## oxidative addition reaction Ir(acac)(CO)2 + SiH4 → IrH(SiH3)(acac)(CO)2 in the gas phase, acac: acetylacetonate
PBE0-D3(BJ)//ωB97X-D3(BJ) results
remark: the same calculation in ωB97M-V missed its lab check on activation energies
ΔH‡(298 K) relative to separated reactants on the singlet surface: 52.4 kJ mol⁻¹

## gas-phase reaction MoOF4 + cyclo[NHSiH2NHSiH2] → Mo(cyclo[NSiH2NHSiH2])(OH)F4, second reactant: a molecular model of a silazane ring of two Si; surface modeled: silicon nitride
PW6B95-D3(BJ)//ωB97X-D3(BJ) results
remark: not checked against measurements; a structure keeps a stray imaginary mode
ΔH‡(298 K) relative to separated reactants on the singlet surface: 132.2 kJ mol⁻¹

## the gas-phase reaction Ta(OEt)5 + H2S → Ta(OEt)4(SH) + EtOH
PBE0-D3(BJ) results
remark: not checked against measurements; the saddle lies below the separated products; the barrier from the reactants' complex may be much higher
ΔH‡ (298 K), one step, relative to separated reactants: 2.0 kJ mol⁻¹
entropy change from separated reactants to the transition state of one step (298 K, 1 bar): -165 J/(mol K)

## gas-phase reaction Al(CH3CH(CH2)CH3)2(CH2CHCH2) → AlH(CH3CH(CH2)CH3)(CH2CHCH2) + CH3C(CH2)CH3
optB88-vdW//PBE0-D3(BJ) results
remark: the same calculation in ωB97M-V missed its lab check on main-group barriers; a bond opens before this saddle, over an unknown barrier
activation enthalpy at 298 K (one step): 91.0 kJ mol⁻¹

## gas-phase reaction TeHPh → Te + C6H6
CCSD(T)//PBE0-D3(BJ) results
remark: not checked against measurements; the products need a change of spin
enthalpy of activation at 298 K (one step): 131.5 kJ mol⁻¹

## gas-phase reaction BCl3 + HF → BFCl2 + HCl
ωB97M(2)//PBE0-D3(BJ) results
remark: not checked against measurements; the barrier from the reactants' complex may be much higher
ΔH‡ (298 K), one step, relative to separated reactants: 65.4 kJ mol⁻¹

## gas-phase reaction AlH2(OH) → AlH + H2O
ωB97M(2)//PBE0-D3(BJ) results
remark: not checked against measurements
enthalpy of activation at 298 K (one step): 314.0 kJ mol⁻¹

## the gas-phase reaction Hf(NHiPr)(NMe2)3 → HfH(NMe2)3 + HN=CMe2
ωB97M-V//PBE0-D3(BJ) results
remark: not checked against measurements; the saddle lies below the separated products
enthalpy of activation at 298 K (one step): 143.1 kJ mol⁻¹
one-step Gibbs energy of the transition state relative to the reactants at 298 K and 1 bar: 149 kJ mol⁻¹
one-step Gibbs energy of the transition state relative to the reactants at 500 K and 1 bar: 151 kJ mol⁻¹
one-step Gibbs energy of the transition state relative to the reactants at 700 K and 1 bar: 152 kJ mol⁻¹

## the gas-phase insertion SiH(CH3)3 + SiH2 → CH3SiH2SiH(CH3)CH3
ωB97M-V//ωB97X-D3(BJ) results
remark: this method missed its lab check on activation energies
ΔH‡(298 K) relative to separated reactants on the singlet surface: 43.6 kJ mol⁻¹

## gas-phase reaction CdH2 → Cd + H2
PBE0-D3(BJ)//ωB97M-V results
remark: not checked against measurements
enthalpy of activation at 298 K (one step): 290.9 kJ mol⁻¹

## gas-phase reaction GaH2(OtBu) → GaH + tBuOH
ωB97M(2)//PBE0-D3(BJ) results
remark: not checked against measurements
enthalpy of activation at 298 K (one step): 234.7 kJ mol⁻¹

## gas-phase reaction TaMe5 + HF → TaMe4F + CH4
r2SCAN-D4//PBE0-D3(BJ) results
remark: not checked against measurements; the reactants first form a complex; the barrier from the reactants' complex may be much higher
ΔH‡ (298 K), one step, relative to separated reactants: -19.8 kJ mol⁻¹

## the gas-phase reaction SnMe3(iPr) → SnHMe3 + propene
PBE0-D3(BJ) results
remark: not checked against measurements
enthalpy of activation at 298 K (one step): 320.2 kJ mol⁻¹
ΔS^‡ for one step at 298 K, 1 bar: 1 J/(mol K)

## gas-phase reaction Al(N(CH3)2)2(EtCp) → Al(cyclo[C(CHCH3)CHCHCHCH])(N(CH3)2) + HN(CH3)2
ωB97M(2)//PBE0-D3(BJ) results
remark: the same calculation in ωB97M-V missed its lab check on main-group barriers; the saddle lies below the separated products
activation enthalpy at 298 K (one step): 151.3 kJ mol⁻¹

## the gas-phase protolysis SiHCl3 + (CH3)3CNH2 → SiCl3NHC(CH3)3 + H2
PW6B95-D3(BJ)//ωB97X-D3(BJ) results
remark: the same calculation in ωB97M-V missed its lab check on activation energies
ΔH‡(298 K) relative to separated reactants on the singlet surface: 136.4 kJ mol⁻¹

## gas-phase reaction Sn(dmap)2 + H2O → Sn(OH)(dmap) + Hdmap, dmap: 1-dimethylamino-2-propoxo
CCSD(T)//PBE0-D3(BJ) results
remark: not checked against measurements; the saddle lies below the separated products; the barrier from the reactants' complex may be much higher
ΔH‡ (298 K), one step, relative to separated reactants: 37.7 kJ mol⁻¹